{"compound": "aluminum arsenide", "system": "Sn_Al, net charge +1 e", "method": "r2SCAN meta-GGA", "distance from Sn to As (the 4 nearest As) [Å]": 2.60, "stretching force constant between Sn and As (the 4 nearest As) [eV/Å²]": 6.5}